DFT results

| Crystal | Case | Functional | Remark | Result |
|---|---|---|---|---|
| zinc-blende-type GaN alloyed with Zn and W at cation fractions of 6.25% and 2.08%, respectively | stress-free, one quasi-random Ga44Zn3WN48 cell | DFT-PBEsol | not checked against measurements | cell parameter a 4.510 Å |
| acid hydrolysis of the W–N bond by aqueous H3O⁺ in the WO2(OH)-NHWO2OH cluster model of an oxidized tungsten nitride surface | 3 further explicit waters, etchant at 1 mol/L, hydrolysis | B3LYP-D4/C-PCM | this method missed its lab check; the metal has fewer neighbors than in many solids, so may react far more easily than its film; the metal may hold too few waters; ωB97M-V's barriers on metals are below measured ones; forms with a further bridge, which can be much lower, were left out | free energy difference at 25 °C between the two points that fix the ωB97M-V barrier (upper minus lower) 34.3 kJ/mol |